formula & symmetry & case & functional & remark & formation energy [eV] \\
\hline
InGa₆Sb₇ & Cm, monoclinic & neutral In_Ga center (site 5 of 6), 42-atom supercell, referenced to the pure elements & r²SCAN+D3(BJ) & - & 0.08 \\
Ir7Rh & Fm-3m & neutral Rh vacancy, 32-atom cell, Rh-rich & GGA-PBEsol & doubtful & 2.08 \\